Crystal & Space group & System & Theory & Result \\
\hline
TaZn$_3$ & #194 & - & vdW-DF2 & electronic density of states near the Fermi level (within about 0.4 eV) 0.362 states/eV per atom \\
Fe$_4$Rh$_5$Zn & #123 & (110) surface, thickness t = 8.4 Å & DFT (r2SCAN) & average distance from each atom to its closest neighbor 2.530 Å; distance between the top and bottom atomic planes of the slab 6.576 Å; shortest interatomic distance 2.470 Å \\